Computed values

According to PET-MAD-S 1.6 (machine-learned potential), monoclinic Ba<sub>2</sub>Mg<sub>2</sub>Au<sub>2</sub>SiGe<sub>3</sub> (C2) has a volume of 22.9 A^3/atom.
At the r2SCAN50 level, tetragonal RbKZrCl<sub>6</sub> (I-4) shows a volume of 28.8 A^3/atom.